rev-vdW-DF2 predicts that CH3OH on Mo(321) with 9.0 preadsorbed CO per nm² (surface cell area 1.11 nm²) (remark: the layer has a lower arrangement that the search missed; the search may have missed a lower arrangement of the layer) has a shortest adsorbate-to-substrate O–Mo bond distance of 2.16 angstrom, a longest C–H bond in the adsorbed species of 1.10 angstrom, a r(C–O) within the adsorbate of 1.45 angstrom and a r(O–H) within the adsorbate of 1.01 angstrom.